Computed values

## clean Mo(110), surface Mo atom (bonded to H and 10 Mo, and to Si of the adsorbate; level with the adsorbate-free surface's top heavy atom; one of 2 alike) beside intact adsorbed SiH2(NEt2)2, coverage 0.65 × 10¹⁴ cm⁻²
r²SCAN ΔSCF on r²SCAN+rVV10 geometries results
remark: its lab check passed, but had no case like this; at best metastable, as a reacted form is lower
core-level Mo 3d5/2 binding energy (from the Fermi level, calibrated to one measured line): 227.55 eV
core-level Mo 3d5/2 binding-energy shift (relative to the substrate's own line): -0.35 eV
initial-state part of the Mo 3d5/2 shift (relative to the substrate's own line): -0.31 eV
final-state (screening) part of the Mo 3d5/2 shift (relative to the substrate's own line): -0.04 eV